Simulation summary

PET-OMat-S+D3(BJ) (machine-learned potential) gives orthorhombic MoWSe2Te2 (Imm2) a volume of 22.3 Å3/atom.